Computed values

Formula  Space group  System  Functional  Remark  Result  experiment
tetragonal WO2Br2  P4/mmm  -  DFT (r2SCAN)  -  ΔHf -1.62 eV per atom  WO2Br2 (phase not stated): formation enthalpy -170.3 kcal/mol (298 K)
Ti5In2N3  R-3m  -  BEEF-vdW  doubtful: it includes the strain energy of another functional's geometry  ΔHf -1.13 eV per atom  -
orthorhombic MoPt2  Immm  (010) biaxial strain, ε = +1%  DFT (r2SCAN)  -  longest Mo–neighbour distance in the first coordination sphere 2.829 Å; out-of-plane strain normal to (010) -1.012 %  -
tetragonal Ba2MnSe4  I4/mmm  -  DFT (PBEsol)  not the ground state; doubtful: it relaxed to a cell whose proportions differ from the given one's by over 8%  volume per atom 26.8 Å3/atom  -